## Cs₂MgHg₂Te₄ in No. 15
r2SCAN+rVV10 results
density: 5.87 g/cm³
energy above competing phases: 6 meV/atom
cohesive energy: 2.48 eV/atom

## imiterite (Ag₂HgS₂)
DFT (r2SCAN) results
formation energy: -0.16 eV per atom

## SrGe₃Se₄ in No. 160
B3LYP results
volume: 29.2 Å³ per atom

## SrSnSeS₂ in No. 62
HSE06+D3 results
calculated band gap: 1.42 eV